the overall reaction MoBr<sub>4</sub>(g) + 4 SiH<sub>2</sub>I<sub>2</sub>(g) = MoSi<sub>2</sub>(s) + 2 SiBr<sub>2</sub>(g) + 8 HI(g) was studied in optB88-vdW//rev-vdW-DF2 (remark: this method missed its lab check, putting depositions too far uphill), where its electronic energy change of the reaction, ΔE equals 4.71 eV, its Gibbs reaction energy at 200 °C, all gases at 1 bar each equals 1.39 eV, its Gibbs reaction energy at 300 °C, all gases at 1 bar each equals 0.78 eV and its Gibbs reaction energy at 400 °C, all gases at 1 bar each equals 0.18 eV.